r²SCAN+rVV10 run on clean (001) face of TiSi2 in the C54 structure, C atom (bonded to O and Mo, and to Ti of the surface) of intact adsorbed Mo(CO)6, coverage 0.64 per nm² (remark: the thin slab distorts; the surface is metastable, as it has a lower form; at best metastable, as a reacted form is lower) finished: bond length C-O = 1.20 Å, bond length C-Mo = 2.00 Å, bond length C-Ti (to the surface) = 2.38 Å, height above the adsorbate-free surface's top heavy atom = 2.1 Å
r²SCAN+rVV10 run on clean (110) surface of tungsten, C atom (bonded to O and Co, and to 3 W of the surface; one of 2 alike) of intact adsorbed CoCp(CO)2, coverage 0.88 per nm² (remark: at best metastable, as a reacted form is lower) finished: bond length C-O = 1.38 Å, bond length C-Co = 1.92 Å, shortest bond length C-W (to the surface) = 2.10 Å, longest bond length C-W (to the surface) = 2.25 Å, height above the adsorbate-free surface's top heavy atom = 1.3 Å